Calculations on orthorhombic Pd2Pt5In in Pbam, #55 with DFT-r2SCAN yield an E_f of -0.24 eV/atom. Calculations on monoclinic C11H14N2O5 in P2_1, #4 with r2SCAN+rVV10 yield an E_f of -0.38 eV/atom. Calculations on monoclinic Ba2Ru3B5 in C2, #5 with DFT-r2SCAN yield an E_f of -0.32 eV/atom. With r2SCAN+rVV10, we obtain for monoclinic Ba2SrLaSe4 in P2/m, #10 an E_f of -2.34 eV/atom. With DFT-r2SCAN, we obtain for L12 Co3Pd an E_f of 0.05 eV/atom. Calculations on C18H24N6O6S2 in P-1 with r2SCAN+rVV10 yield an E_f of -0.34 eV/atom. With DFT-r2SCAN, we obtain for orthorhombic Ti3P2 in Pnma, #62 an E_f of -1.27 eV/atom. Calculations on Mg6PdIn5 in Cmmm with DFT-r2SCAN yield an E_f of -0.22 eV/atom. Calculations on monoclinic Zr3Pd2Ga4 in C2/m, #12 with DFT-r2SCAN yield an E_f of -0.71 eV/atom. With DFT-r2SCAN, we obtain for cubic TiVRhIn in F-43m, #216 an E_f of -0.52 eV/atom. With DFT-r2SCAN, we obtain for trigonal TiNbAlC in P-3m1, #164 an E_f of -0.70 eV/atom. Calculations on monoclinic Li3CuP3 in C2/m, #12 with DFT-r2SCAN yield an E_f of -0.56 eV/atom. Calculations on InGa3 in Fm-3m with DFT-r2SCAN yield an E_f of 0.17 eV/atom. With DFT-r2SCAN, we obtain for monoclinic CsK3Mg2Sn2 in Pm, #6 an E_f of -0.24 eV/atom. Calculations on monoclinic BiMnIn2S6 in P2_1/m, #11 with r2SCAN+rVV10 yield an E_f of -0.66 eV/atom. Calculations on tetragonal Sc4SnTe3 in I4/mmm, #139 with r2SCAN+rVV10 yield an E_f of -1.20 eV/atom. Calculations on tetragonal Rb2ZrIBr5 in I4mm, #107 with r2SCAN+rVV10 yield an E_f of -1.78 eV/atom. Calculations on monoclinic Cu2VO3(AsO4) in Cm, #8 with r2SCAN+U yield an E_f of -1.50 eV/atom. With DFT-r2SCAN, we obtain for orthorhombic NbRhGe in Pnma, #62 an E_f of -0.67 eV/atom. With DFT-r2SCAN, we obtain for tetragonal MnPd3Sb in P4/mmm, #123 an E_f of -0.40 eV/atom. With r2SCAN+rVV10, we obtain for KCaI2Br in P21/m an E_f of -1.89 eV/atom. With DFT-r2SCAN, we obtain for tetragonal Ba2LaAg in P4mm, #99 an E_f of -0.08 eV/atom. Calculations on triclinic Ag2HgSnI6 in P1, #1 with r2SCAN+rVV10 yield an E_f of -0.34 eV/atom. With DFT-r2SCAN, we obtain for monoclinic EuMoH5 in P2_1/m, #11 an E_f of -0.33 eV/atom. Calculations on tetragonal MnFe2P in I-4, #82 with DFT-r2SCAN yield an E_f of -0.29 eV/atom. Calculations on orthorhombic MgCoZn in Imma, #74 with DFT-r2SCAN yield an E_f of -0.09 eV/atom. Calculations on tetragonal Fr2PCl5 in I4mm, #107 with r2SCAN+rVV10 yield an E_f of -1.55 eV/atom. Calculations on hexagonal PbS in P6_3mc, #186 with r2SCAN+rVV10 yield an E_f of -0.61 eV/atom. In the lab, PbS (galena, Fm-3m) shows a formation enthalpy of -98.3 kJ/mol (298.15 K). With r2SCAN+U, we obtain for monoclinic Na2ZnMn2O6 in C2/m, #12 an E_f of -1.92 eV/atom. Calculations on monoclinic Sr2CeThP4 in P2/m, #10 with r2SCAN+rVV10 yield an E_f of -1.56 eV/atom. Calculations on tetragonal MgNi2Al9 in I4_1/amd, #141 with DFT-r2SCAN yield an E_f of -0.20 eV/atom. Calculations on orthorhombic La3Ir4P4 in Immm, #71 with DFT-r2SCAN yield an E_f of -1.24 eV/atom.